Q: What does r2SCAN+rVV10 give for Co substituting for Zr in Ruddlesden-Popper Ba2ZrO4 (I4/mmm) (1 in 5)?
A: The substitution energy is 8.92 eV.

Q: What does GGA-PBEsol give for Cd(Ge) in tetragonal Hf2Ge (I4/mcm, no. 140) (1 in 8)?
A: The substitution energy is 2.78 eV.

Task: estimate the HSE06 result for Si(N) in monoclinic Ga4NP2As (Cm, no. 8) (1 in 4) (remark: doubtful: it includes the strain energy of another functional's geometry).
Answer: substitution energy 1.09 eV

Q: What does r2SCAN+rVV10 give for Si(N) in rhombohedral P4N3Cl11 (R3, no. 146) (1 in 6) (remark: doubtful: it includes the strain energy of another functional's geometry)?
A: The substitution energy is 3.38 eV.

Task: estimate the HSE06 result for Pt substituting for Ge in MgGeP2 (I-42d) (1 in 8) (remark: doubtful: it includes the strain energy of another functional's geometry).
Answer: substitution energy 1.61 eV

Q: What does r2SCAN+SOC give for P(Se) (site 2 of 5) in trigonal Hf5S3Se5Te2 (P3m1, no. 156) (1 in 15) (remark: doubtful: it includes the strain energy of another functional's geometry)?
A: The substitution energy is 1.41 eV.

Task: estimate the r2SCAN+SOC result for Mo(Ir) in CuAu-type NbIr (1 in 16) (remark: doubtful: it includes the strain energy of another functional's geometry).
Answer: substitution energy 1.83 eV

Q: What does LDA give for Ge(Al) (site 1 of 3) in rhombohedral GaAl5N5P (R3, no. 146) (1 in 10) (remark: doubtful: it includes the strain energy of another functional's geometry)?
A: The substitution energy is 3.65 eV.

Q: What does GGA-PBEsol give for Hf(Ba) in tetragonal BaLaTi2O5 (P4/mmm, no. 123) (1 in 4)?
A: The substitution energy is 4.22 eV.

Task: estimate the rVV10 result for Nb(Hf) in hexagonal Hf2Zr7 (P-62m, no. 189) (1 in 6) (remark: doubtful: it includes the strain energy of another functional's geometry).
Answer: substitution energy 0.38 eV

Q: What does LDA give for Au(Li) in layered LiNbO2 (1 in 8) (remark: doubtful: it includes the strain energy of another functional's geometry)?
A: The substitution energy is 7.23 eV.

Task: estimate the r²SCAN result for Ag(Ni) in tetragonal Ir2CoNiAl4 (P4/mmm, no. 123) (1 in 4).
Answer: substitution energy 1.53 eV

Task: estimate the r2SCAN+D3(BJ) result for a vanadium atom occupying a Ta lattice site in tetragonal Ta2Pd9Te (P4/mmm, no. 123) (1 in 4).
Answer: substitution energy 0.48 eV

Q: What does r²SCAN give for C(P) (8-fold site) in triclinic La2Cu2P3 (P-1, no. 2) (1 in 12)?
A: The substitution energy is 3.31 eV.

Task: estimate the HSE06 result for Cd(Zn) (site 4 of 7) in monoclinic Zn7S4Se3 (Cm, no. 8) (1 in 14).
Answer: substitution energy 0.48 eV

Q: What does optB88-vdW give for Ge(Ga) in tetragonal AgCd2GaTe4 (I-42m, no. 121) (1 in 4) (remark: doubtful: it includes the strain energy of another functional's geometry)?
A: The substitution energy is 1.16 eV.